Computed values

We ran r2SCAN on diffusion of interstitial carbon in molybdenum monophosphide (P-6m2) (C adjacent to 2 P and 2 Mo at the highest saddle for diffusion parallel to the (001) plane) and found that its shortest C-P interatomic distance is 1.87 angstrom, its shortest C-Mo interatomic distance is 1.90 angstrom, its d(C–nearest ideal Mo site) is 1.62 angstrom and its C jump distance is 1.86 angstrom.